Simulation summary

1. Tl₂Hf₂O₅ [P1̄, triclinic]: r²SCAN shear modulus μ 27 GPa, Young's modulus 69 GPa